{"formula": "BaMgLi2V2O8", "sg": "P-3, #147", "xc": "HSE06 hybrid DFT", "calculated bandgap energy [eV]": 5.7}